## bcc-Mo Σ11[1-10](113) STGB with Ni impurities, occupying Mo lattice sites, 3.04 solutes per nm²
LAK + Landauer transport results
remark: the same calculation in r2SCAN missed its lab check on pure metals' clean boundaries; may not be converged
specific resistance added to the clean boundary's: 0.242 fΩ m²
specific resistance: 1.15 fΩ m²
mean electron reflection probability: 57.5 %
Landauer conductance per area: 0.4994 ×10¹⁵ S/m²

## Σ3 (111) symmetric tilt grain boundary about the [1-10] axis in CsCl-type NiAl, with Mo substituting for Ni, 7.04 at/nm² of solute
LAK + Landauer transport results
remark: the same calculation in r2SCAN missed its lab check on pure metals' clean boundaries; may not be converged
specific resistance added to the clean boundary's: -0.071 fΩ m²
specific resistance: 0.647 fΩ m²
mean electron reflection probability: 41.1 %
Landauer conductance per area: 0.6345 ×10¹⁵ S/m²